First-principles data

* NH₂/NH-terminated β-Si₃N₄(0001) with 6.0 NH₂ nm⁻² and 6.0 NH nm⁻², Cl atom (in Cl3Zr; bonded to Zr) of the adsorbed product of the step N-H* + ZrCl4 → N-ZrCl3* + HCl, adsorbate coverage of 0.67 per nm²: r2SCAN+rVV10 (remark: the product may have lower forms) chlorine–zirconium bond length 2.46 Å, vertical distance above the highest heavy atom of the adsorbate-free surface 1.7 Å